Computed values

* NaRhS2 (sodium rhodium sulfide) (#164): WC electron band mass 0.36 m0
* CsRb2Cl3 (P-3m1): N12 static k value 6.0
* AlNaPoTe (#46): SCAN+rVV10 (remark: doubtful) harmonic mean of the directional hole effective masses 0.457 m0
* Cs2NaGaI4 (cesium sodium gallium iodide) (#10): PET-OMat-S (machine-learned potential) heat of formation -1.26 eV atom⁻¹
* CsKTe (P42/mmc): DFT (PBEsol) harmonic mean of the directional hole effective masses 1.645 m0, G_Hill 4.26 GPa, E_Hill 11.50 GPa, c11 19.02 GPa, c12 10.91 GPa
* AlGaIn2S2SeTe (#6): DFT (PBEsol) mass per unit volume 5.065 g/cm^3, avg. NN distance r_NN 2.436 Å, a-axis length 4.709 Å, b 3.967 Å, lattice parameter c 10.48 Å, conventional-cell β 90.58 °
* HfCdZn intermetallic (#129), in the unit cell of HfAgZn: DFT (r2SCAN) resistivity ρ at 300 K 48.8 μΩ·cm
* Hf3S4Se2 (#156): rSCAN harmonic mean of the directional hole effective masses 0.337 m0